Computed values

Within DFT (PBEsol), Ti2PdAg (Fm-3m) is found to have a magnetization M of 0.20 μB/atom.